{"compound": "In2PdSr", "space_group": "Cmcm", "system": "r2SCAN-optimized geometry with lattice parameters a < c < b", "method": "r2SCAN + SOC", "average carrier speed at the Fermi level [×10⁵ m/s]": 7.07}
{"compound": "gaseous Pt(CO)3(NH3)", "system": "name: amminetricarbonylplatinum", "method": "binary-encounter-Bethe (BEB) theory on Hartree-Fock orbitals with an ωB97M-V threshold", "remark": "not checked against measurements; Hartree-Fock's electronic state may differ from DFT's", "total electron-impact ionization cross section at 10 eV [Å²]": 0.539, "total electron-impact ionization cross section at 12 eV [Å²]": 1.36, "total electron-impact ionization cross section at 15 eV [Å²]": 2.79, "total electron-impact ionization cross section at 20 eV [Å²]": 5.44, "total electron-impact ionization cross section at 30 eV [Å²]": 10.6, "total electron-impact ionization cross section at 50 eV [Å²]": 15.4}
{"compound": "an extra P atom in amorphous Ti42C17N41", "system": "relaxed from the largest voids, mean over sites", "method": "PBEsol on r2SCAN geometries", "remark": "the same calculation in r2SCAN missed its lab check; a learned potential made the glass; some hops end in hardly any well; single hops understate the barrier to diffusion", "single-hop diffusion barrier, easiest hop [eV]": 1.24, "transition-state solution energy for the easiest hop, relative to bulk phosphorus [eV]": 1.30}
{"compound": "the aqueous equilibrium [Ti(OH)4(H2O)2] + C2H8O7P2 ⇌ [TiO(C2H6O7P2)(H2O)3] + 2 H2O", "system": "ligand, in any protonation state: 1-hydroxyethane-1,1-diphosphonate", "method": "r2SCAN-D4/SMD//B3LYP-D4 with 12 explicit outer waters", "remark": "not checked against measurements, and ωB97M-V/SMD's mean absolute error on binding constants is 1.8 log units", "log K at 25 °C": 10.1}
{"compound": "MoSi2", "space_group": "I4/mmm", "system": "Ru on Si's site", "method": "RPBE on r2SCAN geometries", "remark": "not checked against measurements; may not be converged with the cell's size", "heat of solution of ruthenium (references: bulk Ru and bulk Si) [eV]": 3.22}
{"compound": "interstitial H in amorphous In-Zn oxide (In:Zn = 1:3)", "system": "153-atom sample no. 1, Fermi level at the conduction band minimum, against ½H2", "method": "HISS", "remark": "a learned potential made the glass; not checked against measurements", "formation energy of the energetically most favourable site, charge +1 [eV]": -0.86, "formation energy E_f at the most favorable site for charge -1, with the -1 state restricted to the hydride [eV]": 0.67}
{"compound": "bare (0001)-oriented cobalt surface", "system": "surface Co atom (bonded to 9 Co, and to Cl of the adsorbate; 0.1 Å above the adsorbate-free surface's top heavy atom; one of 6 alike) beside intact adsorbed MoCl5, surface coverage 1.19 nm⁻²", "method": "r2SCAN ΔSCF on r2SCAN+rVV10 geometries", "remark": "its lab check passed, but had no case like this; at best metastable, as a reacted form is lower; about the mean of a spin-split line", "Co 2p3/2 core-level shift with respect to the substrate line [eV]": -0.20, "Co 2p3/2 initial-state shift vs. the substrate line [eV]": -0.18, "relaxation contribution to the Co 2p3/2 chemical shift with respect to the substrate peak [eV]": -0.02}
{"compound": "the reaction MoO2Br2* + SiH3* → MoO2Br* + SiH3Br* on Mo(111)", "method": "r2SCAN+rVV10//rev-vdW-DF2", "remark": "the same calculation in rev-vdW-DF2 missed its lab check; only an estimate, as no saddle converged", "reaction barrier referenced to the separately adsorbed reactants [eV]": 2.53}
{"compound": "the gas-phase dissociation MgCl(NHtBu) → MgCl + NHtBu", "method": "ωB97M-V//ωB97X-D3(BJ)", "remark": "not checked against measurements", "energy required to break the bond at T = 0 K [eV]": 3.35}
{"compound": "reduced-density amorphous InGaZnO4 (ρ = 4.75 g cm⁻³)", "system": "O atom (bonded to 2 In and 1 Zn; to 3 In and 1 Zn without the defect; 3.05 Å from the defect) at interstitial H (charge -1; as a hydroxyl; nearest metals Ga at 2.4 Å, In at 2.5 Å, In at 2.6 Å, In at 2.8 Å and Ga at 3.0 Å)", "method": "HSE06 on r2SCAN geometries", "remark": "such values missed their lab check; a learned potential made the glass; it may ionize in a larger cell; metals trap two of the electrons, and in HSE06 such forms are almost never as stable as charge +1", "¹⁷O quadrupole coupling constant (C_Q) [MHz]": 4.62}
{"compound": "gas-phase reaction HfCp2Cl2 + SiH(OSiH3)3 → HfHCp2Cl + SiCl(OSiH3)3", "system": "second reactant: a molecular model of a hydride; surface modeled: silica", "method": "ωB97M-V//ωB97X-D3(BJ)", "κ_Eck at 100 °C for the highest-lying TS": 1, "κ_Eck at 200 °C for the highest-lying TS": 1, "κ_Eck at 300 °C for the highest-lying TS": 1, "κ_Eck at 400 °C for the highest-lying TS": 1}
{"compound": "α-cristobalite SiO2(101) with 2.4 OSiMe3 and 2.4 OH per nm²", "system": "recoil ejection of CH3 from the surface, single trajectory, recoil energy 5.055 eV, whole CH3 group kicked along the outward surface normal, 1 C–Si bond to the surface, group's C atom 1.00 Å below the topmost atom, 1.63 nm² cell, 0 K", "method": "r2SCAN molecular dynamics", "highest force resisting detachment of CH3 from the surface [eV/Å]": 3.01, "vertical displacement of CH3 at maximum force [Å]": 0.680, "off-normal angle of the CH3 trajectory as it gets clear of the surface [°]": 47, "in-plane translational energy of CH3 on leaving the surface [eV]": 0.33, "rotation-vibration kinetic energy of the CH3 fragment as it breaks free of the surface [eV]": 0.00, "total kinetic energy of the slab atoms at the moment the CH3 comes clear [eV]": 0.39}
{"compound": "MgCl2(10-14) surface", "system": "top Mg atom (originally bonded to 5 Cl) carrying 2 OCH3 (the surface has 2 Cl fewer), cell area 1.56 nm²", "method": "r2SCAN+rVV10", "q_Bader(Mg) [e]": 1.75, "Σq_Bader over the ligands [e]": -1.78, "Δz of the Mg atom (positive outward) [Å]": 0.13, "shortest magnesium–surface bond length [Å]": 2.44, "number of bonds still linking the Mg atom to the surface": 3}
{"compound": "α-Al2O3", "space_group": "R-3c", "system": "Pd on Al's site", "method": "HSE06", "emission bandwidth at room temperature for electron capture by a center of charge 0 [eV]": 0.88}
{"compound": "Si(100)-(2×1) slab fully H-capped at the dimers, one H per dimer atom", "system": "etch step (*Si)2(*SiH)Si(OH) + H2O(g) + NH3(g) → (*Si)2Si(OH)2 + *SiH2 + NH3(g) (H2O breaking the Si-Si dimer bond, with NH3 as the proton's relay), cell area 1.18 nm²", "method": "r2SCAN+rVV10", "remark": "this method missed its lab check on barriers; a higher saddle may lie on the way; a lower path may exist; the saddle covers only part of the step", "activation energy E_a, referenced to the adsorbed state [eV]": 0.84, "ΔE_TS (relative to the separated reactants) [eV]": -0.12, "activation energy of the reverse reaction, measured from the adsorbed products [eV]": 1.59}
{"compound": "gaseous SbOCl3", "system": "name: trichlorooxoantimony", "method": "B2GP-PLYP-D3(BJ)//ωB97X-D3(BJ)", "remark": "not checked against measurements", "IP_vert [eV]": 10.97, "adiabatic IP [eV]": 10.31, "vertical electron affinity [eV]": 1.79, "EA_adiab [eV]": 3.04, "VDE of the anion [eV]": 4.13}
{"compound": "reaction Rh(acac)(CO)2* → Rh(acac)(CO)* + CO* on Rh(111) precovered with 5.1 O per nm²", "system": "1.57 nm² cell, acac: acetylacetonate", "method": "RPBE//rev-vdW-DF2", "E_TS relative to the gas-phase reactant [eV]": 0.57, "change in transition-state energy from the clean surface, with both energies relative to the gas [eV]": 1.01}
{"compound": "amorphous In-Ga-Zn oxide (In:Ga:Zn = 3:1:1)", "system": "In atom (neighbours O at 2.10, 2.11, 2.20 and 2.21 Å; H at 1.82 Å; nearest metal In at 3.24 Å; 1.82 Å from the defect) at an O vacancy holding one H (charge +1; as H on metal; the missing O was bonded to 1 In and 3 Zn; nearest metals Zn at 2.0 Å, Zn at 2.1 Å, Zn at 2.4 Å, In at 2.5 Å and In at 3.0 Å)", "method": "LAK on r2SCAN geometries", "remark": "such values missed their lab check, which had only other elements; a learned potential made the glass", "¹¹⁵In nuclear quadrupole coupling constant (C_Q) [MHz]": -116, "quadrupolar asymmetry parameter η_Q": 0.71}
{"compound": "CH3C(CH)CC(CH2)CH3* → CH3C(CH)CC(CH)CH3* + H* on Ru(10-11)", "method": "rev-vdW-DF2", "remark": "not checked against measurements", "Δ_rE for separately adsorbed species [eV]": -0.42}
{"compound": "antipolar Pbca phase of Hf0.5Zr0.5O2 with 6.25% Ti substitution on the cation sublattice", "system": "lattice-matched to the polar phase's (001) plane under +2% biaxial strain, own minimum-energy orientation, cation disorder from a single Hf15Zr15Ti2O64 SQS", "method": "r2SCAN+rVV10", "remark": "not checked against measurements", "ΔE vs. polar Pca21 film [meV per formula unit]": -13.7}
{"compound": "NiSi", "space_group": "Pnma", "system": "Ni_Si", "method": "r²SCAN", "relaxation volume in a 192-site supercell [Å3]": -1.9, "nearest defect atom–Si distance [Å]": 2.38, "off-center displacement of the Ni defect atom [Å]": 0.14, "net atomic charge of the Ni defect atom from Bader analysis [e]": -0.09}
{"compound": "Si28B6P4O75 model of BPSG with three B and two P for every 14 Si", "system": "reaction B-O + H2O → B-OH + H-O of one molecule with one B-O bond, one representative 1.38 Å B–O bond in a 142° B–O–P linkage, with 3 O ligands on the attacked B and 1 B and 1 P on the leaving O", "method": "rev-vdW-DF2 on r2SCAN+rVV10 geometries", "remark": "barely checked against measurements; the glass is a bond-switching model; probably about 0.2 eV too low, to judge by coupled cluster on molecules", "reaction barrier measured from the free molecule and the empty glass [eV]": 0.88, "energy barrier relative to the most stable pre-reaction complex at the bond [eV]": 1.35}
{"compound": "amorphous gallium-zinc oxide (1:1 Ga:Zn)", "system": "O atom (bonded to 1 Ga and 3 Zn at 1.89 to 2.13 Å), defect-free quenched configuration #1", "method": "LAK on r2SCAN geometries", "remark": "such values missed their lab check; a learned potential made the glass", "¹⁷O quadrupole coupling constant (C_Q) [MHz]": -2.30}
{"compound": "free-standing HfO2 slab (parent phase: tetragonal P42/nmc, orientation: (001), cation layers: 6)", "system": "orientation given for a 3.6 × 3.6 × 5.2 Å bulk cell, each surface with 1 NH in place of 1 O per 25 Å²", "method": "r2SCAN+rVV10", "remark": "not checked against measurements; it may have no barrier to the lower form; sensitive to the arrangement of H; only metastable; the k-mesh can miss a band edge", "ionization energy averaged over both surfaces [eV]": 5.85, "EA (average of both surfaces) [eV]": 2.48, "calculated energy gap (counting any surface states) [eV]": 3.37}